{"compound": "Zn at the Mo(110)/β-Si3N4(0001) coincidence interface", "system": "substituting for Mo 1.2 Å from the interface plane, one solute atom per 1.05 nm², matched at 15:2 surface cells, rotated by 19.5°, Si3N4 strained by 3.6% and 1.5%", "method": "r2SCAN", "remark": "not checked against measurements; an idealized interface, with no sites tried inside the Si3N4", "segregation energy from substitutional solution in bulk molybdenum (negative when the solute is bound) [eV]": -0.77}
{"compound": "Si0.5Ge0.5(100)-(2×1) surface, each dimer atom capped by one Cl", "system": "etch step Cl2(g) → Cl (held as an anion, near the surface but with no covalent bond to it) + Cl (on its neighbour Si and a further Ge), with the surface's Si-Ge parted (the first reaction of Cl2 near the Si-Si back bond of (*Ge)(*Si)SiCl2; once the site has reacted with 1 Cl2), 1.22 nm² cell", "method": "transition-state theory on r2SCAN+rVV10", "remark": "this method missed its lab check on barriers; a higher saddle may lie on the way; another bond may react more easily; includes the strain of a crowded layer; one random arrangement of the alloy", "log10 of the pseudo-first-order rate constant in s⁻¹ per free site, from the gas at 1 Torr and 25 °C": -6.1, "log10 of the pseudo-first-order rate constant in s⁻¹ per free site, from the gas at 1 Torr and 250 °C": -2.4, "log10 of the pseudo-first-order rate constant in s⁻¹ per free site, from the gas at 1 Torr and 600 °C": -0.2, "log10 of the rate constant (s⁻¹) from the adsorbed state at 25 °C": 0.5, "log10 of the rate constant (s⁻¹) from the adsorbed state at 250 °C": 5.3}
{"compound": "4H-SiC", "space_group": "P63mc", "system": "Ga on Si's site next to a vacancy of C, in its lowest form at each charge", "method": "HSE06", "remark": "not checked against measurements", "relaxation volume in charge state -1 with the Fermi level at the valence band maximum [Å^3]": 1.5, "relaxation volume in charge state -1 with the Fermi level at the conduction band minimum [Å^3]": 1.1, "strain derivative of the defect formation energy, dE_f/dε, for biaxial tension in the (001) plane, q = -1, E_F at the VBM [meV/%]": 21, "dE_f/dε for uniaxial stress ∥ [100] (ε > 0 in tension, q = -1, E_F = E_VBM, min. over orientations) [meV/%]": -61, "max. dE_f/dε over orientations (uniaxial stress ∥ [100], tensile ε > 0, q = -1, E_F = E_VBM) [meV/%]": 81}
{"compound": "β-Ga2O3", "space_group": "C2/m, monoclinic", "system": "complex formed by Ca on the Ga site and an interstitial Li atom (Ca_{Ga}–Li_{i}), in its lowest form at each charge", "method": "DD-r2SCAN", "remark": "not checked against measurements", "charge-state transition level (1+/0) referenced to the VBM [eV]": 1.26, "pressure coefficient of ε(+1/0) − E_V [meV/GPa]": -6, "d[E_C − ε(+1/0)]/dP [meV/GPa]": 51}
{"compound": "Si-P bond hydrolysis of Si(OH)3-PH2 (cluster model of P-doped silicon) in water", "system": "3 further explicit waters, in pure water, associative path", "method": "ωB97M-V/C-PCM//B3LYP-D4", "remark": "this method missed its lab check", "largest free energy barrier at 25 °C measured from the reactants or any preceding minimum [kJ mol⁻¹]": 93.7, "log₁₀(k_TST/s⁻¹) per bond (pure H₂O, 25 °C)": -3.6}
{"compound": "RuO2", "space_group": "P42/mnm", "system": "Cl trapped at a vacancy of O, Cl next to 3 Ru and 5 O, including the vacancy's formation, Cl taken from Cl2 gas, removed O referred to the pure element", "method": "PBEsol on rescaled r2SCAN geometries", "remark": "not checked against measurements; run without spin, though r2SCAN would give the crystal moments", "heat of solution without zero-point correction [eV]": 2.74, "solution energy including r2SCAN zero-point energy [eV]": 2.79}
{"compound": "product complex of the gas-phase protolysis Ru(CH3)Cp(CO)2 + CH3OH → Ru(CH3O)(CH3)(CO)2 + CpH", "system": "singlet", "method": "ωB97X-D3(BJ)", "H-C internuclear distance for the bond formed in going from reactants to products [Å]": 1.10, "Mayer bond order of the new H–C bond made by the reaction": 0.92}
{"compound": "monoclinic HfO2", "system": "complex formed by Sr on the Hf site and an O-site vacancy (Sr_{Hf}–V_{O}), charge +1, spin 1/2, on the O site with 3 Hf at a mean 2.08 Å, about C1 symmetry, nucleus: Sr with 7 O at 2.29 to 3.08 Å, part of the defect, 2.34 Å from the atom with the most spin", "method": "HSE06", "remark": "this charge is never the stable one; the isotropic part lacks core polarization", "⁸⁷Sr principal hyperfine coupling constant of smallest magnitude [MHz]": -4.72, "⁸⁷Sr A-tensor principal component (second largest in magnitude) [MHz]": -4.91, "strontium-87 hyperfine tensor eigenvalue with the largest absolute value [MHz]": -17.1}